Computed values

MgSn2O3 (C2/m), sheet, 1 layer by r2SCAN+rVV10 → CBM depth below vacuum 2.52 eV
BiSbS3 (C2/m), 2D slab, 1 monolayer by HSEsol → CBM depth below vacuum 4.77 eV